1. intermetallic MoRu6Co3 [P3m1], +3% biaxial strain in the (10-10) plane: r2SCAN+rVV10 (remark: doubtful: the cells may differ in a second way, such as a distortion that only some of them made, so their differences needn't come from the stated change) density of states within about 0.2 eV of the Fermi level 0.877 states/eV per atom, spin polarisation near the Fermi level -20.27 %, largest spin moment on one atom 2.085 μB
2. MgLa2N [P63/mmc]: AM05 (remark: doubtful) density of states within about 0.2 eV of the Fermi level 0.863 states/eV per atom
3. lanthanum nickel oxide LaNiO2 [P4/mmm], +2.4% uniaxial strain along [001], other dimensions held: HISS density of states within about 0.2 eV of the Fermi level 0.046 states/eV per atom, spin polarisation near the Fermi level 73.35 %, largest spin moment on one atom 1.005 μB, energy relative to the unstrained cell 6.416 meV/atom, uniaxial stress, positive in tension 6.398 GPa
4. fcc Pt, -3.6% uniaxial strain along [001], other dimensions held: MN15-L density of states within about 0.2 eV of the Fermi level 1.628 states/eV per atom, mean Fermi velocity 4.461 10⁵ m/s